Q: What does SevenNet-0 (machine-learned potential) give for Ca3STe2 in P-3m1, no. 164?
A: The shear modulus (Hill average) is 21.20 GPa, the Young's modulus (Hill average) is 54.44 GPa, the elastic constant C11 is 66.20 GPa, the elastic constant C12 is 28.08 GPa, the elastic constant C13 is 29.34 GPa and the elastic constant C33 is 71.86 GPa.

Task: estimate the vdW-DF3-opt1 result for TiMnIrGe in F-43m.
Answer: shear modulus (Hill average) 102.1 GPa, Young's modulus (Hill average) 268.0 GPa, elastic constant C11 381.7 GPa, elastic constant C12 166.0 GPa, elastic constant C44 98.46 GPa and Poisson's ratio (Hill average) 0.312

Q: What does MACE-MPA-0 (machine-learned potential) give for AgCdSbS4 in C2, no. 5 (C2 configuration) (remark: doubtful: it relaxed to a cell whose proportions differ from the given one's by over 8%)?
A: The shear modulus (Hill average) is 6.40 GPa, the Young's modulus (Hill average) is 16.67 GPa, the highest zone-centre vibration of the computed cell is 347.5 cm⁻¹, the energy relative to the I-4 order is 153.9 meV/atom, the Poisson's ratio (Hill average) is 0.302 and the longitudinal speed of sound in a polycrystal is 2.324 km/s.

Q: What does r2SCAN give for LaYO3 in Imma, no. 74?
A: The shear modulus (Hill average) is 60.16 GPa, the Young's modulus (Hill average) is 157.3 GPa, the Poisson's ratio (Hill average) is 0.307, the longitudinal speed of sound in a polycrystal is 6.041 km/s and the transverse speed of sound in a polycrystal is 3.187 km/s.

Task: estimate the PET-OMAD-S (machine-learned potential) result for Sr2Ir in I4/mcm, no. 140.
Answer: shear modulus (Hill average) 24.36 GPa, Young's modulus (Hill average) 61.58 GPa, energy relative to the Fm-3m structure -42.19 meV/atom, Poisson's ratio (Hill average) 0.264, longitudinal speed of sound in a polycrystal 3.264 km/s and transverse speed of sound in a polycrystal 1.848 km/s

Q: What does PBEsol give for In2PAs in R-3m, no. 166?
A: The shear modulus (Hill average) is 28.06 GPa, the Young's modulus (Hill average) is 71.89 GPa, the elastic constant C11 is 94.68 GPa, the elastic constant C12 is 35.29 GPa, the elastic constant C13 is 26.96 GPa and the elastic constant C33 is 126.5 GPa.

Task: estimate the PET-OMat-S (machine-learned potential) result for Ti2CuAl in Pmmm.
Answer: shear modulus (Hill average) 54.44 GPa, Young's modulus (Hill average) 141.0 GPa, Poisson's ratio (Hill average) 0.295, longitudinal speed of sound in a polycrystal 6.066 km/s, transverse speed of sound in a polycrystal 3.272 km/s and elastic Debye temperature 438.9 K

Q: What does PET-OMat-S (machine-learned potential) give for Cd3HgZn4Se8 in R3m, no. 160?
A: The shear modulus (Hill average) is 19.81 GPa, the Young's modulus (Hill average) is 52.26 GPa, the elastic constant C11 is 76.76 GPa, the elastic constant C12 is 33.38 GPa, the elastic constant C13 is 30.52 GPa and the elastic constant C33 is 90.94 GPa.

Q: What does PET-MAD-S 1.6 (machine-learned potential) give for InGa2Al4N7 in R3m, no. 160?
A: The shear modulus (Hill average) is 106.5 GPa, the Young's modulus (Hill average) is 268.4 GPa, the elastic constant C11 is 358.5 GPa, the elastic constant C12 is 109.0 GPa, the elastic constant C13 is 81.19 GPa and the elastic constant C33 is 419.5 GPa.

Q: What does PET-OMat-S+D3(BJ) (machine-learned potential) give for Bi3InS6 in R-3m (R-3m order with 17% unlike pairs)?
A: The shear modulus (Hill average) is 14.75 GPa, the Young's modulus (Hill average) is 38.95 GPa, the highest zone-centre vibration of the computed cell is 276.6 cm⁻¹, the energy relative to the R3m order is -0.273 meV/atom and the Poisson's ratio (Hill average) is 0.320.

Q: What does SevenNet-l3i5 (machine-learned potential) give for InAlS2 in C2/c, no. 15 (remark: doubtful: it relaxed to a cell whose proportions differ from the given one's by over 8%)?
A: The shear modulus (Hill average) is 7.12 GPa, the Young's modulus (Hill average) is 17.87 GPa, the Poisson's ratio (Hill average) is 0.256, the longitudinal speed of sound in a polycrystal is 2.569 km/s, the transverse speed of sound in a polycrystal is 1.472 km/s and the elastic Debye temperature is 164.3 K.

Task: estimate the SevenNet-0 (machine-learned potential) result for MoCu3RuNi3 in Aem2.
Answer: shear modulus (Hill average) 49.77 GPa, Young's modulus (Hill average) 137.8 GPa, highest zone-centre vibration of the computed cell 278.6 cm⁻¹, energy relative to the Pmm2 order -0.049 meV/atom, Poisson's ratio (Hill average) 0.384 and longitudinal speed of sound in a polycrystal 5.281 km/s